Simulation summary

Ga₆ZrHf in P4/mmm, No. 123, tin incorporated on the gallium sublattice (next to 8 Ga and 4 Hf), 1 of 24 replaced / DFT (PBEsol) (remark: doubtful) / energy of substitution 1.0 eV
Zn₂Ca₃Sr in P4mm, No. 99 / DFT (PBEsol) / elastic modulus C33 35.44 GPa / elastic modulus C44 16.21 GPa / ν (Hill average) 0.234 / polycrystalline P-wave velocity 3.871 km s⁻¹ / polycrystalline shear wave velocity 2.283 km s⁻¹ / Debye temperature from elastic constants 241.1 K
CdI₃ in C2, No. 5, selenium incorporated on the iodine sublattice (site 2 of 4), 1 of 36 replaced / DFT (PBEsol) / energy of substitution 1.6 eV
(100) CdK₂GeSe₄ surface in I4̄2m, No. 121, thickness t = 4.0 Å / HSE06 hybrid DFT / theoretical Eg^dir 3.146 eV
AlCuMg₁₄ in P6̄m2, No. 187, neutral aluminum on the magnesium site (next to 2 Cu and 10 Mg), 48 atoms per supercell / DFT (PBEsol) (remark: doubtful) / DOS near EF (about ±0.4 eV) 0.365 states/eV per atom
Zn₄PdSc in F4̄3m, No. 216, neutral zinc monovacancy, 24 atoms per supercell / DFT (PBEsol) (remark: doubtful) / DOS near EF (about ±0.4 eV) 0.593 states/eV per atom
In₄PAsBiSb in Pm, No. 6 / r2SCAN meta-GGA / theoretical bandgap 0.0 eV
Al₄FeY in Pmma, No. 51 / r2SCAN meta-GGA / unit cell dimension a 7.594 Å / unit-cell parameter b 3.996 Å / length of lattice vector c 6.703 Å / crystallographic density Dx 4.126 g/cm^3 / average distance from each atom to its closest neighbor 2.505 Å / minimum nearest-neighbour distance 2.292 Å
YZnPS, neutral P-on-S antisite in a sheet, 32-atom cell, from the pure elements / DFT (PBEsol) / ΔEf 3.3 eV
(100) Sn₅AgSb₄ surface in I4/mmm, No. 139, thickness t = 9.0 Å / HISS / E_vac − EF 4.6 eV
Au4AgZn2Al in R-3m / AM05 / DOS near EF (about ±0.4 eV) 0.261 states/eV per atom
Sn₂NiPd₉ in P4/mmm, No. 123, lead incorporated on the tin sublattice, 1 of 4 replaced / rev-vdW-DF2 (remark: doubtful: the cells may be in different spin or electronic states, so their differences needn't come from the stated change) / total magnetic moment per cell 0.384 μ_B
PdYBC, thin (100)-oriented layer, film thickness ~9 Å, plane indexed on the ordered lattice / rev-vdW-DF2 / E_vac − EF 4.0 eV
MoNb₃N₄ in P6̄m2, No. 187, carbon incorporated on the nitrogen sublattice (next to 6 Nb), C doping level: 25% / TPSS / DOS near EF (about ±0.4 eV) 0.343 states/eV per atom
NiSeS in P213, (001) surface, 14.2 Å film / HSE06 hybrid DFT / E_vac − EF 4.8 eV
(112̄0) ZnAgHf surface in P6̄m2, No. 187, thickness t = 11.3 Å / vdW-DF3-opt2 / DOS near EF (about ±0.2 eV) 0.858 states/eV per atom